crystal  symmetry  system  functional  spread in the absorption edge across light polarizations with SOC [eV]  absorption coefficient α at λ = 589 nm (SOC included) [per μm]  maximum theoretical photovoltaic efficiency of a 500 nm thick absorber layer including spin-orbit coupling [%]  IPA optical dielectric constant including spin-orbit interaction  constringence including spin-orbit effects
Pb$_{4}$(CO$_{3}$)Br$_{6}$·H$_{2}$O  P2$_{1}$/m  gap: HSE06, wavelength: 589, thickness: 500  r²SCAN with spin-orbit coupling, by independent particles and with the shift to HSE06's gap  0.08  0  2.1  5.33  12.1
Ca$_{2}$Pt$_{3}$O$_{8}$  R$\bar{3}$m  gap: HSE06, wavelength: 589, thickness: 500  r²SCAN with spin-orbit coupling, by independent particles and with the shift to HSE06's gap  0.22  0  2.0  4.87  21.1